DFT-r2SCAN predicts that ScFeGe2 (scandium iron germanide) (Pbam) has a calculated VBM–CBM gap of 0.0 eV.
G0W0 with spin-orbit coupling predicts that W18CS35 (P3m1) has a calculated VBM–CBM gap of 0.9 eV.
DFT-HSE06 predicts that Al3CuP2Se2 (P-4m2) has a calculated VBM–CBM gap of 1.9 eV.
DFT-r2SCAN gives Ho2MgTe4 (Fd-3m) (remark: 4f levels left out) a calculated VBM–CBM gap of 1.0 eV.
DFT-HSE06 predicts that LiNiVO4 (lithium nickel vanadium oxide) (P4_122) has a calculated VBM–CBM gap of 3.9 eV.
evGW0 gives monoclinic LaTaO4 (P21/c) a calculated VBM–CBM gap of 5.8 eV.
DFT-HSE06 gives BiNaSiO5 (Pnma) a calculated VBM–CBM gap of 2.0 eV.
DFT-r2SCAN predicts that MgSc8(SH)6Se2S8 (C2) has a calculated VBM–CBM gap of 1.9 eV.
DFT (LDA) gives Ti28Al8C21 (titanium aluminum carbide) (P-3) a calculated VBM–CBM gap of 0.0 eV.
DFT-r2SCAN predicts that Zr2BeSiTe2 (P-4m2) has a calculated VBM–CBM gap of 0.0 eV.
DFT-HSE06 gives La3AlSe6 (lanthanum aluminum selenide) (Cmc2_1) a calculated VBM–CBM gap of 2.6 eV.
G0W0 with spin-orbit coupling gives CaPbS2 (calcium lead sulfide) (P4/mmm) a calculated VBM–CBM gap of 0.6 eV.
DD-r2SCANH with spin-orbit coupling gives Ba2BiV2O11P (P2_1/c) a calculated VBM–CBM gap of 5.4 eV.
DFT-HSE06 predicts that Ti16Ge8O47Se (P1) has a calculated VBM–CBM gap of 4.3 eV.
Measurements on HfS2 (P-3m1) find a band gap of 1.96 eV (n-type). evGW0 gives 1T-HfS2 (P-3m1) a calculated VBM–CBM gap of 2.5 eV.
DD-r2SCANH with spin-orbit coupling predicts that RaHfS3 (radium hafnium sulfide) (Pnma) has a calculated VBM–CBM gap of 2.2 eV.
DFT-HSE06 gives Ag15Ge2P15N32 (I-4) a calculated VBM–CBM gap of 3.0 eV.
DFT-HSE06 gives Mg3In2SnTe8 (magnesium indium tin telluride) (P-4) a calculated VBM–CBM gap of 1.1 eV.
DFT-HSE06 predicts that HfZnP2 (P3m1) has a calculated VBM–CBM gap of 0.0 eV.
DFT-r2SCAN predicts that Ti31S32 (titanium sulfide) (Cm) has a calculated VBM–CBM gap of 0.0 eV.
DFT-HSE06 predicts that BaSrTa2O7 (barium strontium tantalum oxide) (Immm) has a calculated VBM–CBM gap of 3.8 eV.
DFT-HSE06 predicts that Ag2SiTe3 (Imm2) has a calculated VBM–CBM gap of 0.0 eV.
r2SCANh gives MnAlSi62 (manganese aluminum silicide) (R3m) a calculated VBM–CBM gap of 0.3 eV.
DFT-HSE06 gives Ta2NiSe5 (tantalum nickel selenide) (Cmcm) a calculated VBM–CBM gap of 0.0 eV.
DFT-HSE06 predicts that Mg2ZnWN4 (magnesium zinc tungsten nitride) (Pmn2_1) has a calculated VBM–CBM gap of 4.4 eV.
r2SCANh gives Hg6Ag11Ge6SbS24 (P1) a calculated VBM–CBM gap of 1.3 eV.
an optimally tuned hybrid with spin-orbit coupling gives Ga8As7P (F-43m) a calculated VBM–CBM gap of 1.5 eV.
DFT-HSE06 gives Cd3(CO3)(SeO3)(OH)2 (Pnma) a calculated VBM–CBM gap of 4.8 eV.
DFT-HSE06 gives HfSn3O8 (hafnium tin oxide) (Cmmm) a calculated VBM–CBM gap of 3.7 eV.
DFT-HSE06 predicts that Cu2SiSe3 (Cc) has a calculated VBM–CBM gap of 1.4 eV.
Measurements on SnSe2 (P-3m1) find a band gap of 1.02 eV. DFT-HSE06 gives SnSe2 (I41/acd) a calculated VBM–CBM gap of 1.7 eV.
Measurements on PdPb2 (I4/mcm) find a band gap of 0 eV (C16, a metal, no gap). DFT-r2SCAN predicts that the Pd-Pb compound PdPb2 (I4/mcm) has a calculated VBM–CBM gap of 0.0 eV.